Computed values

TaFeGe (P-62m, no. 189), aluminum atom occupying a germanium lattice site (AlGe) (next to 6 Fe and 3 Ta), 16.7% Al by HSEsol (remark: doubtful: the cells may be in different spin or electronic states, so their differences needn't come from the stated change) → density of electronic states g(E) within roughly 0.4 eV on either side of the Fermi level 0.473 states/eV per atom, total spin magnetic moment of the cell 15.62 μ_B
Ta3TiVC5 (R3m, no. 160), neutral tantalum vacancy (Vac_Ta) (site 2 of 3), 40-atom cell, from the pure elements by DFT-HSE06 (remark: doubtful: it includes the strain energy of another functional's geometry) → E_f 6.02 eV
Sc3Zn2Ga (P-3m1, no. 164), neutral zinc on the gallium site (ZnGa), 36-atom cell by r2SCAN+SOC → density of electronic states g(E) within roughly 0.4 eV on either side of the Fermi level 0.652 states/eV per atom
M-YTaO4 (C2/c), Sn substituting for Ta, 1 in 4 by DD-r2SCANH → theoretical energy gap between occupied and unoccupied states 0.000 eV, total spin magnetic moment of the cell 1 μ_B, maximum site-projected spin moment 0.330 μ_B
Ba2TiS3Se (Immm, no. 71) by PET-OMat-S (machine-learned potential) → arithmetic mean of the Voigt and Reuss shear moduli 25.92 GPa, VRH Young's modulus 66.85 GPa, isotropic Poisson ratio (VRH) 0.290, longitudinal acoustic velocity (polycrystalline average) 4.477 km s⁻¹, S-wave velocity of the polycrystalline material 2.436 km s⁻¹, elastic Debye temperature θD 269.6 K
Ta13W3 (Amm2, no. 38) by DFT-HSE06 → density of electronic states g(E) within roughly 0.4 eV on either side of the Fermi level 0.934 states/eV per atom
BaGa4 (I4/mmm), (100) surface, 9.1 Å film by DFT-HSE06 (remark: doubtful) → density of electronic states g(E) within roughly 0.2 eV on either side of the Fermi level 0.478 states/eV per atom
Ba4Sr4Ca5 (P-1), neutral Sr-on-Ca antisite (next to 4 Ba and 8 Ca), 26-atom cell by DFT-PBEsol → density of electronic states g(E) within roughly 0.4 eV on either side of the Fermi level 1.593 states/eV per atom
NbIrNiZn (I-4m2, no. 119), platinum atom occupying a nickel lattice site (PtNi), 1 in 8 by DFT-PBEsol (remark: doubtful: the average over energy may be far from the value at the Fermi level itself, and can even change the other way) → density of electronic states g(E) within roughly 0.4 eV on either side of the Fermi level 0.573 states/eV per atom
MnFe2Co3Ni6 (P2/m, no. 10), silver atom occupying an iron lattice site (AgFe), 1 in 4 by DFT-HSE06 (remark: doubtful: it includes the strain energy of another functional's geometry) → substitution energy 1.83 eV
Zn3Ga5 (R-3m, no. 166), cadmium atom occupying a zinc lattice site (CdZn), 1 in 12 by DFT (LDA) → density of electronic states g(E) within roughly 0.4 eV on either side of the Fermi level 0.379 states/eV per atom
Sn3Cu2Ag (R-3c, no. 167) by PET-MAD-S 1.6 (machine-learned potential) → ΔEf 0.07 eV per atom
TlCdSbCl6 (P312, no. 149) by TASK (remark: doubtful) → electron band mass 1.64 m_0
RhPtNiAl3 (P4mm, no. 99), iron atom occupying an aluminum lattice site (FeAl) (next to 5 Al, 4 Ni and 4 Pt), 1 in 12 by DFT-r2SCAN → density of electronic states g(E) within roughly 0.4 eV on either side of the Fermi level 0.430 states/eV per atom, spin polarisation in the vicinity of the Fermi level -19.02 %, total spin magnetic moment of the cell 3.796 μ_B, maximum site-projected spin moment 3.223 μ_B
(001) Pb4S3Se surface (Pmmn, no. 59), 16.8 Å film by DFT-HSE06 → specific surface energy 0.27 J m⁻²
Pd2CuSn (P4/mmm, no. 123), neutral tin vacancy (VSn), 32-atom cell by DFT-PBEsol → density of electronic states g(E) within roughly 0.4 eV on either side of the Fermi level 0.379 states/eV per atom
VCdI4 (C2/m) by rVV10 (remark: without LO-TO splitting) → top zone-centre optical mode 194 cm^-1
Sc2S3 (Fddd), Ni substituting for Sc (site 2 of 2), 1 in 16 by SevenNet-l3i5 (machine-learned potential) → substitution energy 5.46 eV
K2ScBiTe4 (P2/m, no. 10), arsenic atom occupying a tellurium lattice site (AsTe) (next to 2 Bi, 3 K and 1 Sc), 1 in 16 by DFT-HSE06 → theoretical largest Eg near the Fermi energy 2.053 eV, theoretical energy gap between occupied and unoccupied states 0.000 eV
(100) Ag2Sn surface (I4/mmm, no. 139), 3.6 Å film by PBEsol+D3 → electron work function 4.25 eV
Fe4GaAl3 (Pmmm, no. 47), osmium atom occupying an iron lattice site (OsFe) (next to 8 Al), 1 in 16 by DFT-r2SCAN (remark: doubtful: it includes the strain energy of another functional's geometry) → substitution energy -0.84 eV
AuCu2Sn4 (R-3m, no. 166) by DFT-r2SCAN → lattice constant a 4.372 Å, c-axis length 26.92 Å, ρ 8.929 g/cm³, mean nearest-neighbour (NN) spacing 2.716 Å, smallest interatomic separation 2.659 Å
Bi2O2BrI, neutral bismuth vacancy (VBi) (site 1 of 2) in a sheet, 24-atom cell by SOGGA (remark: doubtful) → total spin magnetic moment of the cell 0.106 μ_B, maximum site-projected spin moment 0.021 μ_B
(10-11) In2Au2Sn surface (P-3m1, no. 164), 10.1 Å film by rev-vdW-DF2 (remark: doubtful: it includes the strain energy of another functional's geometry) → specific surface energy 0.71 J m⁻²